First-principles data

CdGa2SiO6 (P-3m1) / r2SCAN+D3(BJ) / crystal density: 5.601 g/cm^3 / average distance from each atom to its closest neighbor: 1.873 angstrom / cell parameter a: 2.987 angstrom / mean Si-site bond distance (CN = 6): 1.906 angstrom
Ba2CuO4 (I4/mmm) / r2SCAN meta-GGA / crystal density: 6.436 g/cm^3 / average distance from each atom to its closest neighbor: 2.161 angstrom / cell parameter a: 4.007 angstrom / length of lattice vector c: 12.93 angstrom / mean Cu-site bond distance (CN = 6): 1.968 angstrom; vs measured: Ba2CuO4 (I4/mmm): a = 3.85, c = 14.6 Å (film)
Ga2Al3P5 (Cm) / DFT (PBEsol) / crystal density: 3.064 g/cm^3 / average distance from each atom to its closest neighbor: 2.362 angstrom / cell parameter a: 12.80 angstrom / b: 3.861 angstrom / length of lattice vector c: 9.454 angstrom / conventional unit-cell parameter β: 119.5 degrees
Cu3In4 (Cmmm) / r2SCAN meta-GGA / crystal density: 8.287 g/cm^3 / average distance from each atom to its closest neighbor: 2.761 angstrom / cell parameter a: 6.461 angstrom / b: 9.026 angstrom / length of lattice vector c: 4.466 angstrom / mean Cu-site bond distance (CN = 12): 2.907 angstrom
MoWV4 (F-43m) / r2SCAN meta-GGA / crystal density: 9.489 g/cm^3 / average distance from each atom to its closest neighbor: 2.605 angstrom / cell parameter a: 6.969 angstrom / mean Mo-site bond distance (CN = 16): 2.921 angstrom
Mg3CdSTe3 (R3m) / r2SCAN meta-GGA / crystal density: 4.007 g/cm^3 / average distance from each atom to its closest neighbor: 2.624 angstrom / cell parameter a: 8.904 angstrom / length of lattice vector c: 10.87 angstrom / mean Cd-site bond distance (CN = 4): 2.774 angstrom
ZnHg3Se4 (I-42m) / r2SCAN meta-GGA / crystal density: 7.381 g/cm^3 / average distance from each atom to its closest neighbor: 2.542 angstrom / cell parameter a: 6.052 angstrom / length of lattice vector c: 12.08 angstrom / mean Zn-site bond distance (CN = 4): 2.462 angstrom
CaLuNO (Pmma) / r2SCAN meta-GGA / crystal density: 6.344 g/cm^3 / average distance from each atom to its closest neighbor: 2.227 angstrom / cell parameter a: 4.734 angstrom / b: 3.997 angstrom / length of lattice vector c: 6.779 angstrom / mean Ca-site bond distance (CN = 5): 2.354 angstrom
Y3SbBi2 (P-3m1) / r2SCAN meta-GGA / crystal density: 7.195 g/cm^3 / average distance from each atom to its closest neighbor: 3.134 angstrom / cell parameter a: 4.441 angstrom / length of lattice vector c: 10.90 angstrom / mean Sb-site bond distance (CN = 6): 3.114 angstrom
Nb4Se5STe2 (P1) / r2SCAN+D3(BJ) / crystal density: 6.287 g/cm^3 / average distance from each atom to its closest neighbor: 2.577 angstrom / cell parameter a: 6.848 angstrom / b: 7.003 angstrom / length of lattice vector c: 7.011 angstrom / mean Nb-site bond distance (CN = 6): 2.635 angstrom
In3AlP4 (Pm) / r2SCAN meta-GGA / crystal density: 4.226 g/cm^3 / average distance from each atom to its closest neighbor: 2.462 angstrom / cell parameter a: 6.720 angstrom / b: 4.087 angstrom / length of lattice vector c: 7.087 angstrom / conventional unit-cell parameter β: 90.05 degrees
zinc-blende MgSe (F-43m), (110) plane strained biaxially by -0.75% / r2SCAN meta-GGA / crystal density: 3.302 g/cm^3 / average distance from each atom to its closest neighbor: 2.562 angstrom / shortest bond length from Se to its first coordination sphere: 2.562 angstrom / maximum first-shell Se–neighbour separation r_max: 2.568 angstrom / (110) out-of-plane strain: 0.681 %; vs measured: unstrained MgSe (rock salt, Fm-3m): density 4.21 g/cm³
Ta8Ag (I4/mmm) / r2SCAN meta-GGA / crystal density: 15.99 g/cm^3 / average distance from each atom to its closest neighbor: 2.835 angstrom / cell parameter a: 9.696 angstrom / length of lattice vector c: 3.437 angstrom / mean Ag-site bond distance (CN = 14): 3.062 angstrom
Hg8Se3Te5 (P3m1) / r2SCAN meta-GGA / crystal density: 7.731 g/cm^3 / average distance from each atom to its closest neighbor: 2.752 angstrom / cell parameter a: 4.544 angstrom / length of lattice vector c: 29.78 angstrom / mean Hg-site bond distance (CN = 4): 2.787 angstrom
YZr2B6 (P6/mmm) / r2SCAN meta-GGA / crystal density: 5.718 g/cm^3 / average distance from each atom to its closest neighbor: 2.069 angstrom / cell parameter a: 5.563 angstrom / length of lattice vector c: 3.643 angstrom / mean Zr-site bond distance (CN = 12): 2.590 angstrom
MgHg3ZnS5 (R3m) / r2SCAN meta-GGA / crystal density: 5.891 g/cm^3 / average distance from each atom to its closest neighbor: 2.465 angstrom / cell parameter a: 4.064 angstrom / length of lattice vector c: 50.35 angstrom / mean Mg-site bond distance (CN = 4): 2.460 angstrom
Ta2NbCN2 (Cm) / r2SCAN meta-GGA / crystal density: 12.44 g/cm^3 / average distance from each atom to its closest neighbor: 2.216 angstrom / cell parameter a: 5.955 angstrom / b: 5.735 angstrom / length of lattice vector c: 7.875 angstrom / conventional unit-cell parameter β: 100.8 degrees
Li2CaGeSe2S2 (Fmm2) / HSE06 hybrid DFT / crystal density: 3.391 g/cm^3 / average distance from each atom to its closest neighbor: 2.421 angstrom / cell parameter a: 9.233 angstrom / b: 9.568 angstrom / length of lattice vector c: 7.730 angstrom / mean Ca-site bond distance (CN = 8): 3.145 angstrom
Ge4SeTe3 (Cmmm) / DFT (PBEsol) / crystal density: 6.329 g/cm^3 / average distance from each atom to its closest neighbor: 2.878 angstrom / cell parameter a: 8.228 angstrom / b: 11.65 angstrom / length of lattice vector c: 4.118 angstrom / mean Ge-site bond distance (CN = 6): 2.912 angstrom
ScAlO3 (R-3) / r2SCAN meta-GGA / crystal density: 3.956 g/cm^3 / average distance from each atom to its closest neighbor: 1.919 angstrom / cell parameter a: 5.036 angstrom / length of lattice vector c: 13.76 angstrom / mean Sc-site bond distance (CN = 6): 2.129 angstrom; vs measured: ScAlO3 (perovskite, Pnma): density 4.28 g/cm³
LaSi3 (Pmmn) / r2SCAN meta-GGA / crystal density: 4.714 g/cm^3 / average distance from each atom to its closest neighbor: 2.647 angstrom / cell parameter a: 4.550 angstrom / b: 6.021 angstrom / length of lattice vector c: 5.739 angstrom / mean distance between the Si site and its first-shell neighbors: 2.839 angstrom
PbGe2Si5 (P3m1) / r2SCAN meta-GGA / crystal density: 4.484 g/cm^3 / average distance from each atom to its closest neighbor: 2.415 angstrom / cell parameter a: 3.972 angstrom / length of lattice vector c: 13.36 angstrom / mean Pb-site bond distance (CN = 4): 2.635 angstrom
Ag5Sn (R32) / r2SCAN meta-GGA / crystal density: 9.990 g/cm^3 / average distance from each atom to its closest neighbor: 2.942 angstrom / cell parameter a: 5.117 angstrom / length of lattice vector c: 14.47 angstrom / mean Ag-site bond distance (CN = 12): 2.954 angstrom
Sc2CdO4 (R3m) / HSE06 hybrid DFT / crystal density: 4.722 g/cm^3 / average distance from each atom to its closest neighbor: 2.093 angstrom / cell parameter a: 3.435 angstrom / length of lattice vector c: 27.49 angstrom / mean Cd-site bond distance (CN = 4): 2.181 angstrom